DFT results

According to vdW-DF, monoclinic HfO₄Zr in Pc (remark: doubtful: it includes the strain energy of another functional's geometry) has an excess enthalpy over a mechanical mixture of P21/c HfO₂ and P21/c ZrO₂ of 0.849 meV atom⁻¹.